At the r2SCAN level, Nb$_{2}$RuPdSn$_{2}$ (I$\bar{4}$2d, No. 122) (remark: without LO-TO splitting) shows a highest zone-center phonon of 232 cm-1.

According to r2SCAN + SOC, free carriers (electrons) in Ca$_{2}$Bi$_{2}$O$_{2}$S$_{3}$ (C2/m, No. 12) has a Seebeck coefficient at 900 K (doping 1e+18 per cm³) of -703 μV/K, a Seebeck coefficient at 900 K (doping 1e+19 per cm³) of -505 μV/K, a Seebeck coefficient at 900 K (doping 1e+20 per cm³) of -306 μV/K and a Seebeck coefficient at 900 K (doping 1e+21 per cm³) of -110 μV/K.

At the r2SCAN+U level, Ba$_{4}$Mn$_{3}$TiO$_{12}$ (R$\bar{3}$m, No. 166) (for T = 600 K) shows a lattice thermal conductivity (a) of 2.6 W/(m K), a lattice thermal conductivity (b) of 2.6 W/(m K) and a lattice thermal conductivity (c) of 3.5 W/(m K).

At the r2SCAN level, LiBa$_{2}$ReN$_{4}$ (P2$_{1}$/m, No. 11) shows a static dielectric constant of 13.5.

At the r2SCAN+U and HSE06 level, CeSc3(BO3)4 (R32) shows an elastic constant (C11) of 301 GPa, an elastic constant (C12) of 158 GPa, an elastic constant (C13) of 107 GPa, an elastic constant (C33) of 184 GPa, an elastic constant (C44) of 45.6 GPa and an elastic constant (C14) of 32.6 GPa.

According to r2SCAN+rVV10, NdYb3S6 (P21/m) (at 600 K) (remark: metallic, and in good metals electrons carry most of the heat; the lattice part leaves out scattering by electrons, so may be too high) has a lattice thermal conductivity (a) of 1.6 W/(m K), a lattice thermal conductivity (b) of 2.3 W/(m K) and a lattice thermal conductivity (c) of 1.2 W/(m K).

At the r2SCAN+rVV10 and r2SCAN level, ordered Mg$_{0.5}$Zn$_{0.5}$Se (Pmn2$_{1}$, No. 31) (remark: signs depend on the cell's orientation) shows a piezoelectric stress coefficient (e15) of -0.16 C/m², a piezoelectric stress coefficient (e24) of 0.16 C/m², a piezoelectric stress coefficient (e31) of -0.13 C/m², a piezoelectric stress coefficient (e32) of 0.16 C/m² and a piezoelectric stress coefficient (e33) of -0.02 C/m².

According to r2SCAN + SOC, holes in Ba$_{2}$SiS$_{4}$ (P2$_{1}$/m, No. 11) has a Seebeck coefficient at 300 K (doping 1e+18 per cm³) of 619 μV/K, a Seebeck coefficient at 300 K (doping 1e+19 per cm³) of 421 μV/K, a Seebeck coefficient at 300 K (doping 1e+20 per cm³) of 226 μV/K and a Seebeck coefficient at 300 K (doping 1e+21 per cm³) of 62 μV/K.

According to HSE06, Tb2Ti2O5S2 (I4/mmm) has an electronic permittivity of 5.62, a refractive index of 2.37, a birefringence of 0.025, a reflectance below the gap of 0.165 and an electronic polarisability of 23.7 Å³ per formula unit.

At the r2SCAN + SOC level, holes in Ba$_{2}$MgB$_{2}$S$_{6}$ (C2/m, No. 12) shows a Seebeck coefficient at 600 K (doping 1e+18 per cm³) of 659 μV/K, a Seebeck coefficient at 600 K (doping 1e+19 per cm³) of 461 μV/K, a Seebeck coefficient at 600 K (doping 1e+20 per cm³) of 265 μV/K and a Seebeck coefficient at 600 K (doping 1e+21 per cm³) of 87 μV/K.

At the HSE06 + SOC level, free carriers (electrons) in MgHg$_{2}$Se$_{2}$S (Cmc2$_{1}$, No. 36) shows a highest power factor over relaxation time (300 K) of 1.4 ×10¹⁰ W/(m K² s), a highest power factor over relaxation time (600 K) of 3.8 ×10¹⁰ W/(m K² s) and a highest power factor over relaxation time (900 K) of 6.8 ×10¹⁰ W/(m K² s).

At the r2SCAN level, wurtzite BAs shows a largest longitudinal e of 0.36 C/m², a largest longitudinal d of 1.0 pC/N, a largest shear d of 1.3 pC/N, a size of hydrostatic d of 0.0 pC/N, a largest longitudinal g of 11.3 mV m/N and a largest thickness coupling k2 of 0.4 %.

At the r2SCAN level, Ag$_{3}$In(AsO$_{4}$)$_{2}$ (C2/m, No. 12) (remark: has imaginary modes) shows an electronic permittivity of 4.15, a refractive index of 2.04, a birefringence of 0.055, a reflectance below the gap of 0.117, an electronic polarisability of 23.0 Å³ per formula unit and a highest polar longitudinal frequency of 874 cm-1.

At the r2SCAN level, NaS2 (I-42d) shows a rms displacement at 298 K (Na, c) of 0.191 Å, a rms displacement at 298 K (Na, perpendicular to c) of 0.180 Å, a rms displacement at 298 K (S, c) of 0.156 Å and a rms displacement at 298 K (S, perpendicular to c) of 0.153 Å.

At the r2SCAN level, HoNiBi (F$\bar{4}$3m, No. 216) shows a static dielectric constant of 22.7.

At the r2SCAN level, GeNb2O6 (Cc) (remark: signs depend on the cell's orientation) shows a piezoelectric strain coefficient (d11) of 4.4 pC/N, a piezoelectric strain coefficient (d12) of 0.9 pC/N, a piezoelectric strain coefficient (d13) of 0.7 pC/N, a piezoelectric strain coefficient (d15) of 3.6 pC/N, a piezoelectric strain coefficient (d24) of 11.9 pC/N and a piezoelectric strain coefficient (d26) of -1.4 pC/N.

At the r2SCAN level, orthorhombic CaZrO$_{3}$ shows a rms displacement at 298 K (Ca, a) of 0.080 Å, a rms displacement at 298 K (Ca, b) of 0.094 Å, a rms displacement at 298 K (Ca, c) of 0.084 Å, a rms displacement at 298 K (Zr, a) of 0.058 Å, a rms displacement at 298 K (Zr, b) of 0.059 Å and a rms displacement at 298 K (Zr, c) of 0.060 Å.

According to r2SCAN, Al$_{2}$GeSe (I$\bar{4}$2d, No. 122) has a highest mode slope of 6.3 cm-1/GPa, a highest mode Gruneisen parameter of 1.00, a least Gruneisen parameter of modes from 50 cm-1 of -1.4 and a bulk modulus of 63 GPa.

At the r2SCAN level, Ru(TeO$_{3}$)$_{2}$ (P2$_{1}$/c, No. 14) (for T = 300 K) shows a cubic forces at classical thermal displacements percent of harmonic of 15, a four phonon percent of heat carrying phonons scattering of 16 and a tunnelling percent of conductivity of 4.

At the r2SCAN level, CuMg$_{5}$O$_{6}$ (C2/m, No. 12) (for T = 300 K) shows a lattice thermal conductivity within one 100 nm grain (a) of 7.5 W/(m K), a lattice thermal conductivity within one 100 nm grain (b) of 8.3 W/(m K) and a lattice thermal conductivity within one 100 nm grain (c) of 7.3 W/(m K).

According to r2SCAN + SOC, electrons in C2H10Li2N2O8S2 (C2/c) has a Seebeck coefficient at 300 K (doping 1e+18 per cm³) of -518 μV/K, a Seebeck coefficient at 300 K (doping 1e+19 per cm³) of -321 μV/K, a Seebeck coefficient at 300 K (doping 1e+20 per cm³) of -136 μV/K and a Seebeck coefficient at 300 K (doping 1e+21 per cm³) of -27 μV/K.

At the r2SCAN+rVV10 level, BaCa$_{2}$Te$_{3}$ (P$\bar{3}$m1, No. 164) shows a vibrational free energy (50 K) of 19 meV/atom, a vibrational free energy (100 K) of 13 meV/atom, a vibrational free energy (200 K) of -15 meV/atom, a vibrational free energy (298 K) of -55 meV/atom, a vibrational free energy (600 K) of -220 meV/atom and a vibrational free energy (1000 K) of -499 meV/atom.

At the r2SCAN+rVV10 and r2SCAN level, Sr$_{5}$CaSe$_{6}$ (C2/m, No. 12) shows a hole Frohlich coupling of 2.10, a hole polaron binding of 57 meV, a hole polaron mass of 1.2 m_e and a mean longitudinal polar phonon of 27 meV.

At the r2SCAN level, Ca3Al3SbSi2O14 (P321) shows a rms displacement at 298 K (Si, c) of 0.070 Å, a rms displacement at 298 K (Si, perpendicular to c) of 0.074 Å, a rms displacement at 298 K (O, c) of 0.087 Å and a rms displacement at 298 K (O, perpendicular to c) of 0.098 Å.